DFT results

compound & case & method & Ru partial atomic charge (Hirshfeld) [e] & Cl partial atomic charge (Hirshfeld) [e] & algebraically smallest Hirshfeld charge of an individual carbon monoxide ligand [e] & most positive Hirshfeld charge on a single CO ligand [e] \\
\hline
gaseous RuCl(CO)4⁺ & singlet, cation of: tetracarbonylchlororuthenium & ωB97X-D3(BJ) & 0.46 & -0.15 & 0.14 & 0.19 \\